Relaxed structures from a DFT study of a free-standing 1.13 nm thick (110) film of MoSi2 (I4/mmm); 5 atomic layers, with 5.6 Cl atoms/nm² adsorbed in an ordered layer on the top face

They can include metastable forms, forms that only their symmetry keeps from distorting, and reference structures, such as a clean host or a free molecule. Many lattices were held, and may come from another functional.

A film (1 Cl, 5 Mo and 10 Si atoms), relaxed in PBEsol:
16
Lattice="4.5187 0 0 2.2478 3.9199 0 0 0 24.1" pbc="T T F"
Si 2.317 1.302 7.525
Si 4.521 2.579 7.524
Mo 2.284 3.898 7.591
Si 1.15 0.618 9.748
Mo 3.422 1.934 9.777
Si 5.691 3.249 9.753
Si 2.299 1.275 12.019
Si 4.547 2.577 12.038
Mo 2.29 3.889 12.002
Mo 3.427 1.921 14.235
Si 1.167 0.613 14.307
Si 5.703 3.247 14.284
Si 4.569 2.477 16.443
Mo 2.276 3.861 16.453
Si 2.319 1.265 16.725
Cl 2.291 2.624 18.679

A film (1 Cl, 5 Mo and 10 Si atoms), relaxed in PBEsol:
16
Lattice="4.5187 0 0 2.2478 3.9199 0 0 0 24.1" pbc="T T F"
Si 2.266 1.312 7.537
Si 4.463 2.585 7.537
Mo 6.748 3.909 7.617
Si 1.092 0.632 9.765
Mo 3.364 1.949 9.807
Si 5.637 3.265 9.765
Si 2.242 1.299 12.035
Si 4.486 2.599 12.035
Mo 6.748 3.909 12.043
Si 1.095 0.634 14.308
Mo 3.364 1.949 14.287
Si 5.633 3.263 14.308
Si 2.257 1.307 16.523
Si 4.471 2.59 16.523
Mo 6.748 3.909 16.55
Cl 6.748 3.909 18.908

A film (1 Cl, 5 Mo and 10 Si atoms), relaxed in r2SCAN:
16
Lattice="4.5187 0 0 2.2478 3.9199 0 0 0 24.1" pbc="T T F"
Si 2.263 1.311 7.522
Si 4.465 2.587 7.522
Mo 6.748 3.909 7.594
Si 1.091 0.632 9.751
Mo 3.364 1.949 9.791
Si 5.637 3.266 9.751
Si 2.243 1.299 12.031
Si 4.486 2.598 12.031
Mo 6.748 3.909 12.041
Si 1.094 0.634 14.315
Mo 3.364 1.949 14.293
Si 5.634 3.264 14.315
Si 2.257 1.307 16.528
Si 4.472 2.59 16.528
Mo 6.748 3.909 16.578
Cl 6.748 3.909 18.956

A film (1 Cl, 5 Mo and 10 Si atoms), relaxed in PBEsol:
16
Lattice="4.5187 0 0 2.2478 3.9199 0 0 0 24.1" pbc="T T F"
Si 2.336 1.362 7.538
Si 4.541 2.639 7.538
Mo 0.056 0.041 7.601
Si 1.17 0.686 9.759
Mo 3.441 2.002 9.787
Si 5.711 3.317 9.766
Mo 0.064 0.045 12.01
Si 2.319 1.351 12.029
Si 4.568 2.654 12.052
Mo 3.461 2.013 14.246
Si 1.197 0.702 14.338
Si 5.736 3.331 14.273
Si 4.622 2.686 16.408
Mo 0.093 0.062 16.481
Si 2.338 1.363 16.789
Cl 1.126 0.661 18.717

A film (1 Cl, 5 Mo and 10 Si atoms), relaxed in r2SCAN:
16
Lattice="4.5187 0 0 2.2478 3.9199 0 0 0 24.1" pbc="T T F"
Si 2.346 1.367 7.518
Si 4.544 2.64 7.518
Mo 0.061 0.044 7.573
Si 1.173 0.688 9.743
Mo 3.444 2.003 9.766
Si 5.714 3.319 9.751
Mo 0.064 0.045 12.002
Si 2.319 1.351 12.021
Si 4.566 2.653 12.051
Mo 3.457 2.011 14.247
Si 1.189 0.697 14.347
Si 5.734 3.33 14.278
Si 4.62 2.685 16.403
Mo 0.086 0.058 16.502
Si 2.317 1.35 16.833
Cl 1.145 0.672 18.778
